Simulation summary

At the DFT-r2SCAN level, the (101) surface of BaPt<sub>4</sub>Al<sub>4</sub> intermetallic [I4/m] (film thickness 8.2 Å) shows a surface energy per unit area of 1.43 J/m2.
At the DFT-r2SCAN level, Hf<sub>4</sub>GeSi(101) surface [P4/mcc] (film thickness 8.1 Å) shows a surface energy per unit area of 2.23 J/m2.